Computed values

Q: What does Boltzmann equation in PET-MAD, on a structure that the potential relaxed and DFT didn't give for SrIF in Pnma (temperature: 300)?
A: The wave-like tunneling fraction of κ$_L$ at 300 K from the Boltzmann transport equation with a machine learning potential is 8 %, the relative contribution of four-phonon processes to the scattering of heat-carrying modes at 300 K, from the Boltzmann transport equation with a machine-learned potential is 13 % and the MLIP-BTE mean free path Λ$_{50}$ at 50% thermal conductivity accumulation at 300 K is 7.9 nm.

Task: estimate the Boltzmann equation in PET-MAD, on a structure that the potential relaxed and DFT didn't result for Tl$_3$LaCu$_2$Te$_4$ in C2/m (temperature: 300).
Answer: wave-like tunneling fraction of κ$_L$ at 300 K from the Boltzmann transport equation with a machine learning potential 23 %, relative contribution of four-phonon processes to the scattering of heat-carrying modes at 300 K, from the Boltzmann transport equation with a machine-learned potential 15 % and MLIP-BTE mean free path Λ$_{50}$ at 50% thermal conductivity accumulation at 300 K 6.4 nm

Task: estimate the Boltzmann equation in PET-MAD, on a structure that the potential relaxed and DFT didn't result for Cs$_2$OsO$_4$F$_2$ in Cmc2$_1$ (temperature: 300).
Answer: wave-like tunneling fraction of κ$_L$ at 300 K from the Boltzmann transport equation with a machine learning potential 26 %, relative contribution of four-phonon processes to the scattering of heat-carrying modes at 300 K, from the Boltzmann transport equation with a machine-learned potential 16 % and MLIP-BTE mean free path Λ$_{50}$ at 50% thermal conductivity accumulation at 300 K 6.3 nm

Q: What does Boltzmann equation in PET-MAD, on a structure that the potential relaxed and DFT didn't give for MgCdPtO4 in Imma (temperature: 300)?
A: The wave-like tunneling fraction of κ$_L$ at 300 K from the Boltzmann transport equation with a machine learning potential is 2 %, the relative contribution of four-phonon processes to the scattering of heat-carrying modes at 300 K, from the Boltzmann transport equation with a machine-learned potential is 5 % and the MLIP-BTE mean free path Λ$_{50}$ at 50% thermal conductivity accumulation at 300 K is 72.1 nm.

Task: estimate the Boltzmann equation in PET-OMAD, on a structure that the potential relaxed and DFT didn't result for potassium cuprate(III) (KCuO$_2$) in Cmcm (temperature: 300).
Answer: wave-like tunneling fraction of κ$_L$ at 300 K from the Boltzmann transport equation with a machine learning potential 6 %, relative contribution of four-phonon processes to the scattering of heat-carrying modes at 300 K, from the Boltzmann transport equation with a machine-learned potential 18 % and MLIP-BTE mean free path Λ$_{50}$ at 50% thermal conductivity accumulation at 300 K 6.1 nm

Q: What does Boltzmann equation in PET-MAD, on a structure that the potential relaxed and DFT didn't give for CuInSi$_2$P$_4$ in I$\bar{4}$ (temperature: 300)?
A: The wave-like tunneling fraction of κ$_L$ at 300 K from the Boltzmann transport equation with a machine learning potential is 0.0 %, the relative contribution of four-phonon processes to the scattering of heat-carrying modes at 300 K, from the Boltzmann transport equation with a machine-learned potential is 9 % and the MLIP-BTE mean free path Λ$_{50}$ at 50% thermal conductivity accumulation at 300 K is 291.1 nm.

Task: estimate the Boltzmann equation in PET-MAD, on a structure that the potential relaxed and DFT didn't result for ThSn$_2$O$_6$ in P$\bar{3}$1m (temperature: 300).
Answer: wave-like tunneling fraction of κ$_L$ at 300 K from the Boltzmann transport equation with a machine learning potential 3 %, relative contribution of four-phonon processes to the scattering of heat-carrying modes at 300 K, from the Boltzmann transport equation with a machine-learned potential 4 % and MLIP-BTE mean free path Λ$_{50}$ at 50% thermal conductivity accumulation at 300 K 32.4 nm

Q: What does Boltzmann equation in PET-MAD, on a structure that the potential relaxed and DFT didn't give for zinc chromate (ZnCrO$_4$) in Cmcm (temperature: 300)?
A: The wave-like tunneling fraction of κ$_L$ at 300 K from the Boltzmann transport equation with a machine learning potential is 8 %, the relative contribution of four-phonon processes to the scattering of heat-carrying modes at 300 K, from the Boltzmann transport equation with a machine-learned potential is 8 % and the MLIP-BTE mean free path Λ$_{50}$ at 50% thermal conductivity accumulation at 300 K is 15.4 nm.

Q: What does Boltzmann equation in PET-MAD, on a structure that the potential relaxed and DFT didn't give for NaAgCo$_2$O$_4$ in P$\bar{6}$m2 (temperature: 300)?
A: The wave-like tunneling fraction of κ$_L$ at 300 K from the Boltzmann transport equation with a machine learning potential is 0.0 %, the relative contribution of four-phonon processes to the scattering of heat-carrying modes at 300 K, from the Boltzmann transport equation with a machine-learned potential is 8 % and the MLIP-BTE mean free path Λ$_{50}$ at 50% thermal conductivity accumulation at 300 K is 52.3 nm.

Task: estimate the Boltzmann equation in PET-MAD, on a structure that the potential relaxed and DFT didn't result for selenium trioxide (SeO$_3$) in R$\bar{3}$c (temperature: 300).
Answer: wave-like tunneling fraction of κ$_L$ at 300 K from the Boltzmann transport equation with a machine learning potential 1 %, relative contribution of four-phonon processes to the scattering of heat-carrying modes at 300 K, from the Boltzmann transport equation with a machine-learned potential 2 % and MLIP-BTE mean free path Λ$_{50}$ at 50% thermal conductivity accumulation at 300 K 62.5 nm

Task: estimate the Boltzmann equation in PET-MAD, on a structure that the potential relaxed and DFT didn't result for LaNbO4 in C2/c (temperature: 300).
Answer: wave-like tunneling fraction of κ$_L$ at 300 K from the Boltzmann transport equation with a machine learning potential 13 %, relative contribution of four-phonon processes to the scattering of heat-carrying modes at 300 K, from the Boltzmann transport equation with a machine-learned potential 14 % and MLIP-BTE mean free path Λ$_{50}$ at 50% thermal conductivity accumulation at 300 K 7.5 nm

Q: What does Boltzmann equation in PET-MAD, on a structure that the potential relaxed and DFT didn't give for KSbB$_2$O$_6$ in R$\bar{3}$ (temperature: 300)?
A: The wave-like tunneling fraction of κ$_L$ at 300 K from the Boltzmann transport equation with a machine learning potential is 4 %, the relative contribution of four-phonon processes to the scattering of heat-carrying modes at 300 K, from the Boltzmann transport equation with a machine-learned potential is 9 % and the MLIP-BTE mean free path Λ$_{50}$ at 50% thermal conductivity accumulation at 300 K is 37.3 nm.